Computed values

InY3O (C2/c)
functional: r2SCAN
bare Drude plasma energy: 2.28 eV
minimum Drude plasma frequency over polarization directions: 1.54 eV
lowest bulk plasmon energy: 12.60 eV
solar absorptance of an opaque sample: 49 %
visible light transmittance of a 10 nm film: 33 %
hyperbolic bandwidth: 0.00 eV

AlGaZnZr (Pmmm)
functional: r2SCAN
ratio of absorption cross-section to particle volume for a small sphere suspended in water at wavelengths of 400 to 700 nm: 9.6 μm²/μm³
ratio of absorption cross-section to particle volume for a small sphere suspended in water at wavelengths of 700 to 1350 nm: 7.4 μm²/μm³

Mg3Rb2O4 (C2/c)
functional: r2SCAN
CBM effective mass: 0.39 m₀

InRh4Fe3 (P4/mmm)
functional: r2SCAN
calculated bandgap energy: 0.0 eV

AuBaSbSe3 (P21/m)
functional: r2SCAN+rVV10
calculated E_g (direct): 0.60 eV
calculated band gap with SOC: 0.46 eV

Fe2LaGeP (I4mm)
functional: r2SCAN
electronic density of states at the Fermi level N(E_F): 0.31 per eV per atom

NiCuCsF5 (Imma)
functional: r2SCAN+U shifted to the HSE06 gap
long-wavelength index of refraction: 1.55
electronic contribution to the dielectric constant: 2.41
real refractive index (589 nm): 1.57
zero-frequency electronic birefringence Δn(0): 0.042
birefringence (λ = 589 nm): 0.050
V-number: 43

SrBiF5 (C2/c)
functional: r2SCAN shifted to the HSE06 gap
long-wavelength index of refraction: 1.69
electronic contribution to the dielectric constant: 2.86
real refractive index (589 nm): 1.71
zero-frequency electronic birefringence Δn(0): 0.025
birefringence (λ = 589 nm): 0.025
V-number: 47